Simulation summary

Calculations on Nb11Ti (space group Immm) (at 4 GPa) with DFT (r2SCAN) yield a lattice constant a of 4.627 Å, a lattice constant b of 9.268 Å, a lattice constant c of 9.795 Å, a density of 8.458 g/cm³, a mean distance to the nearest neighbour of 2.810 Å and a shortest distance from Ti to its first shell of neighbours of 2.842 Å. With DFT-PBEsol, we obtain for VNb2TaO10 (space group Cm) (at 8 GPa) a lattice constant a of 7.400 Å, a lattice constant b of 7.222 Å, a lattice constant c of 7.083 Å, a density of 5.848 g/cm³ and a mean distance to the nearest neighbour of 1.848 Å. With DFT (r2SCAN), we obtain for URb2F6 (space group P-62m) a shear modulus (Hill average) of 21.89 GPa, a Young's modulus (Hill average) of 57.30 GPa, an elastic constant C11 of 75.80 GPa, an elastic constant C12 of 38.32 GPa, an elastic constant C13 of 24.39 GPa and an elastic constant C33 of 129.0 GPa. With DFT-PBEsol, we obtain for Na4AgCl5 (space group Immm) a shear modulus (Hill average) of 13.72 GPa, a Young's modulus (Hill average) of 35.72 GPa, a Poisson's ratio (Hill average) of 0.302, a longitudinal speed of sound in a polycrystal of 4.080 km/s and a transverse speed of sound in a polycrystal of 2.173 km/s.